When trigonal AsBa2H2Mg2P [P31m] is calculated with HSE, the mixing energy relative to BaMgAsH and BaMgPH in the P3m1 structure is 0.469 meV/atom.